First-principles data

Crystal	Space group	Case	Functional	Remark	Substitution energy [eV]
GaPSe4	P-1, No. 2	S_Se (site 2 of 4), substituted fraction x = 1/24	SCAN+rVV10	doubtful: it includes the strain energy of another functional's geometry	-0.36
chalcopyrite CuGaTe2	-	Li_Cu, substituted fraction x = 1/8	r2SCAN meta-GGA	-	-1.50
Fe2Co3Pt2Ni	C2, No. 5	B_Ni, substituted fraction x = 1/4	HSE06 hybrid DFT	doubtful: it includes the strain energy of another functional's geometry	0.90
Pd8Zn2P	P4/mmm, No. 123	Al_Zn, substituted fraction x = 1/8	DFT (PBEsol)	-	-1.36
Sr2Ca6Ir	Fm-3m, No. 225	Zr_Ca, substituted fraction x = 1/24	r2SCAN meta-GGA	-	1.11
Ni6AuIn3Sn2	Pmm2, No. 25	Si_Sn (site 1 of 2), substituted fraction x = 1/4	mBEEF	doubtful: it includes the strain energy of another functional's geometry	0.39
La5Ag4Al	P4/mmm, No. 123	Si_Al, substituted fraction x = 1/4	r2SCAN+D4	-	-0.47
B-type Sc2O3	C2/m, No. 12	La_Sc (site 3 of 3), substituted fraction x = 1/12	PET-OMat-S (machine-learned potential)	-	1.34
NiCN2	Cmcm	O substituting for N, 1 in 16	vdW-DF-C09	doubtful: it includes the strain energy of another functional's geometry	-0.87
CrWCN	P3m1, No. 156	O_N, substituted fraction x = 1/9	r2SCAN meta-GGA	doubtful: the cells may be in different spin or electronic states, so their differences needn't come from the stated change	-2.35
Pt2PdAl	P4/mbm, No. 127	Co_Pt, substituted fraction x = 1/16	DFT (PBEsol)	-	0.72
HfTiN2	R-3m	C substituting for N, 1 in 14	HSE06 hybrid DFT	-	1.15
YNiB4	I4/mmm, No. 139	C_B (3-fold site), substituted fraction x = 1/16	HSE06 hybrid DFT	doubtful: it includes the strain energy of another functional's geometry	0.94
Sc3FeSi3	C2/m, No. 12	Ti_Sc (10-fold site), substituted fraction x = 1/18	OFR2	doubtful: it includes the strain energy of another functional's geometry	0.36
TaMnB4	P6/mmm, No. 191	Cu_Mn, substituted fraction x = 1/8	HSE06 hybrid DFT	doubtful: it includes the strain energy of another functional's geometry	1.92
Sc9Ga3O2	P-3m1, No. 164	Pb_Ga (site 2 of 2), substituted fraction x = 1/6	r2SCAN+SOC	-	0.37
InSn	P-6m2, No. 187	Ga_In, substituted fraction x = 1/18	DFT (PBEsol)	-	0.15
Magnéli phase Ti8O15	-	N_O (site 14 of 15), substituted fraction x = 1/30	DFT-LDA	doubtful: it includes the strain energy of another functional's geometry	2.69
Ni3In	Pm-3m, No. 221	Pd_Ni, substituted fraction x = 1/24	SevenNet-0 (machine-learned potential)	-	-0.34
Cu2InAlO4	Pmma, No. 51	Ag_Cu (site 1 of 2), substituted fraction x = 1/8	r2SCAN meta-GGA	-	0.54
Ti4AuZn	P4/mmm, No. 123	W_Ti (next to 8 Ti and 4 Zn), substituted fraction x = 1/16	PET-OMAD-S (machine-learned potential)	-	0.84
Si2GeSn	R-3m, No. 166	B_Si (next to 3 Ge and 1 Sn), substituted fraction x = 1/16	HSE06 hybrid DFT	doubtful: it includes the strain energy of another functional's geometry	1.46
Sc4PdGa3	Pmm2, No. 25	Hf_Sc (next to 7 Ga), substituted fraction x = 1/16	HSE06 hybrid DFT	-	0.49
YbHg	Pm-3m	Sc substituting for Yb, 1 in 16	BEEF-vdW	doubtful: it includes the strain energy of another functional's geometry	0.64